First-principles data

α-cristobalite SiO2(101) with 4.9 single silanols per nm², band of the antisymmetric deformation of SiH3 bonded to O (2 modes per cell) at the reacting site after the step O-H* + SiH3(NiPr2) → O-SiH3* + HNiPr2, 1.6 nm² cell / GGA-PBEsol (remark: such values missed their lab check in r2SCAN+rVV10; the product may have lower forms) / intensity-weighted band center in the harmonic approximation 915 cm⁻¹
antipolar o-HfO2 (010) film (Pbca, freestanding, 4 cation layers thick), indexing cell: 10.0 × 5.2 × 5.0 Å, adsorbates: none / r²SCAN+rVV10 (remark: this method missed its lab check; it may have no barrier to the lower form; only metastable) / bulk-referenced out-of-plane strain between cation planes 1 and 2 (labeled from the surface, two-face average) -4.6 % / bulk-referenced out-of-plane strain between cation planes 2 and 3 (labeled from the surface, two-face average) 1.2 %
a-InGaZnO4, In atom (bonded to 5 O and 1 H; to 6 O without the defect; 2.06 Å from the defect) (the lower in coupling of 2 such) at an O vacancy holding two H (charge 0; as two H on metals; the missing O was bonded to 3 In and 1 Ga; nearest metals Ga at 1.7 Å, In at 2.1 Å, In at 2.3 Å, In at 2.6 Å and Zn at 3.4 Å) / r²SCAN (remark: such values missed their lab check, which had only other elements; a learned potential made the glass) / ¹¹⁵In C_Q 86 MHz / electric-field-gradient (EFG) asymmetry η 0.78
the aqueous cleavage of the Si-O bond of Si(OSiH3)F2-OSiH3 (a cluster model of SiO2) by water (helped by ethylenediamine), 3 further explicit waters, etchant at 1 mol/L, associative path / ωB97M-V/C-PCM//B3LYP-D4 (remark: this method missed its lab check) / Δ‡G at 25 °C (greatest increase from the reactants or any preceding local minimum) 52.6 kJ/mol / log₁₀(k_TST/s⁻¹) per bond (25 °C, [etchant] = 1 M) 3.6
SiH2F2 adsorbed on Ir(211) / rev-vdW-DF2 (remark: some starts fell apart, so it may be short-lived) / longest F–Si bond in the adsorbed species 1.61 Å / d_Si–H of the adsorbed species 1.48 Å
the Al vacancy on Al-terminated D019 Al3Y(10-11), ideal cut, lowest-energy termination / GGA-PBEsol (remark: the same calculation in r2SCAN missed its lab check on pure metals' adatoms; this ideal face wouldn't be stable in equilibrium) / migration barrier along [010] 1.53 eV / sum of formation and migration energies for diffusion along [010], stoichiometric composition at 300 °C 1.76 eV / migration energy perpendicular to [010] 1.76 eV / activation energy for diffusion perpendicular to [010] (formation + migration), stoichiometric crystal at 300 °C 1.99 eV
fluorine interstitial impurity at the Σ3 (112)[1-10] symmetric tilt grain boundary of CsCl-type RuAl, one segregated atom for every 0.87 nm² of boundary / GGA-PBEsol (remark: not checked against measurements) / Rice-Wang change in work of separation per solute atom, solute at its most stable site on either fracture surface (negative if embrittling) -3.90 eV
adsorbate-free Ni(111) surface, ordered monolayer of the thiol C4H10S (R-SH → RS* + ½ H2, R = butyl), areal density 4.81 nm⁻², 1-molecule supercell / rev-vdW-DF2 (remark: this kind of calculation missed its lab check; such tilts were far too large) / inclination of the molecular tails to the surface normal 30 °
CH2NCH2* → CH2N* + CH2* on Si-terminated PtSi(011) (lattice parameters b < a < c) / optB88-vdW//rev-vdW-DF2 (remark: not checked against measurements) / ΔE of reaction with adsorbates at infinite separation 0.01 eV
tetragonal PbTiO3 [P4mm], interstitial Cr / r²SCAN with HSE06 band edges (remark: a lower state may be missing; less sure for a partly filled d or f shell; the host's gap is unsure) / (3+/2+) triple donor level above the valence band 0.92 eV / (3+/2+) triple donor level below the conduction band 2.13 eV
monolayer CdBr2 on monolayer InSe in antiparallel AbbA CbA stacking, atomic planes listed from the bottom, A/B/C for anions, layers strained to share one in-plane unit cell / optB86b-vdW (remark: not checked against measurements) / potential step (top vacuum minus bottom vacuum) 75.3 mV / ω_shear (rigid layers) 13.6 cm⁻¹ / layer-breathing mode (LBM) frequency for rigid layers 24.1 cm⁻¹
amorphous oxide of In and Zn in the atomic ratio 1:1, In atom (bonded to 6 O; 3.93 Å from the defect) at interstitial H (charge +1; as a hydroxyl; nearest metals Zn at 2.4 Å, Zn at 2.6 Å, In at 2.6 Å, In at 2.8 Å and In at 3.0 Å) / HSE06 on r²SCAN geometries (remark: such values missed their lab check, which had only other elements; a learned potential made the glass) / ¹¹⁵In C_Q -258 MHz
ionizing collision of an electron with a free HfCl3Br molecule producing HfCl3 + Br⁺ + 2e / PBE0-D3(BJ)//ωB97X-D3(BJ) (remark: not checked against measurements) / minimum energy thermochemically required for the reaction at 0 K 16.26 eV
Mo2N [I4_1/amd], self-supporting film (orientation (100), thickness 0.43 nm), number of atomic layers N = 2 / PBEsol on rescaled r²SCAN geometries (remark: not checked against measurements) / E − E_bulk per atom at 0 K 0.752 eV per atom / energy relative to bulk, normalised to the nominal surface area (T = 0 K) 2.17 J/m^2
gaseous Fe(PF3), name: (trifluorophosphine)iron / CCSD(T)//ωB97X-D3(BJ) (remark: not checked against measurements; a ground state's spin is unsure; spin-contaminated) / electron affinity (vertical) 1.15 eV / adiabatic electron affinity (EA_a) 1.39 eV
fluorine-passivated Si(100)-2×1 surface with one fluorine atom on each dimer atom, etch step (*Si)2(*SiF)Si• + FNO(g) → (*Si)2(*SiF)SiF + NO(g) (the dangling bond taking F from FNO), 1.18 nm² surface cell / r²SCAN+rVV10 (remark: not checked against measurements; other bonds change too) / reaction energy from separated reactants to separated products -2.79 eV / reaction energy from separated reactants to adsorbed products -3.92 eV / energy required to desorb the volatile reaction product 1.13 eV